Computed values

a shorted capacitor of polar (Pca21) Hf0.5Zr0.5O2 (001) on Ti-ended TiN(111) and under Nb-ended NbN(111), 8 cation planes thick, ordered alloy, rock-salt TiN and rock-salt NbN strained to fit the film, abrupt single-domain model, polarization counted from cubic fluorite, at the bottom electrode
functional: PBEsol on r2SCAN+rVV10 geometries
remark: the same calculation in r2SCAN+rVV10 missed its lab check; an electrode reconstructed; a band edge may be pinned at the Fermi level; electrons in the film probably pin an interface's barrier; includes any change in the interface's bonding
change in electron Schottky barrier height on polarization reversal (P away from minus toward the electrode): 0.39 eV

shorted FeCAP made of (001)-oriented Pca21 ZrO2 and (111)-oriented, titanium-terminated TiN electrodes, 8 cation planes thick, rock-salt TiN strained to fit the film, abrupt single-domain model, polarization counted from cubic fluorite, with 1/2 O added for each outermost cation at its top interface, at the top electrode
functional: spin-polarized r2SCAN+rVV10 on geometries relaxed without spin
remark: the same calculation in r2SCAN+rVV10 missed its lab check; a band edge is near the Fermi level in r2SCAN+rVV10, so carriers may spill into the film; electrons in the film probably pin an interface's barrier; includes any change in the interface's bonding
change in electron Schottky barrier height on polarization reversal (P away from minus toward the electrode): 0.19 eV